Calculated properties

With HSE06 ΔSCF on r²SCAN+rVV10 geometries, we obtain for a C atom (in a molecule with no bond to the surface; bonded to 3 H and C; one of 2 alike) of intact adsorbed ZnEt2 on silylated SiO$_2$ (α-cristobalite, (101) face) with 2.4 –OSi(CH₃)₃ and 2.4 residual OH per nm² (at a coverage of 0.61/nm²) (remark: not checked against measurements; one of several forms of this termination) a core-level C 1s binding-energy shift relative to C bonded to 3 H and C in gaseous ZnEt2 of -1.39 eV. With r²SCAN ΔSCF on r²SCAN+rVV10 geometries, we obtain for a C atom (bonded to 3 H and Ga; one of 2 alike) of intact adsorbed GaMe3 on bare monoclinic-phase ZrO$_2$ ($\bar{1}$11) substrate (at a coverage of 0.75/nm²) (remark: not checked against measurements) a C 1s core-level shift (CLS) referenced to C with 3 H and one Ga as bonded neighbors in the free TMGa molecule of -1.04 eV, a ΔE$_i$ of the C 1s level w.r.t. C bonded to 3 H and Ga in gaseous GaMe3 of 0.26 eV and a screening contribution to the C 1s CLS relative to gas-phase trimethylgallium (C bonded to 3 H and Ga) of -1.30 eV. With r²SCAN ΔSCF, we obtain for Cl on C's site next to Mg on Si's site in 4H-SiC (space group P63mc) (4H polytype, charge +1, on the C site with 4 Si at 1.89 Å and the Si site with 4 C at 1.89 to 1.90 Å, atom: C with 3 Si at 1.81 to 1.83 Å and 1 Mg at 2.01 Å, 2.0 Å from the defect) (remark: such values missed their lab check) a ΔE$_B$(C 1s) relative to the same site in the perfect lattice of -0.91 eV, a ΔE$_B$(C 1s) relative to the perfect-crystal C site average of -0.88 eV, an initial-state C 1s binding-energy shift with respect to the corresponding site in the pristine crystal of -0.90 eV and a ΔE$_B$(C 1s) due to final-state effects (vs. the same site in the pristine host) of -0.01 eV. With PBEsol ΔSCF on r²SCAN+rVV10 geometries, we obtain for a C atom (bonded to 3 H and N; one of 8 alike) of intact adsorbed Hf(NMe2)4 on hydroxylated m-HfO$_2$(001) at a bridging OH coverage of 7.6 nm⁻² (at a coverage of 0.95/nm²) (remark: not checked against measurements; at best metastable, as a reacted form is lower) a core-level shift of C 1s, referenced to C bonded to 3 H and N in isolated Hf(NMe2)4, mean of 8 such atoms of -0.56 eV.